Simulation summary

Crystal, Functional, Remark, Bond cleavage energy at 0 K [eV]
gas-phase dissociation AlMe(nPr) → Al(nPr) + CH3, B2GP-PLYP-D3(BJ)//ωB97X-D3(BJ), not checked against measurements, 1.88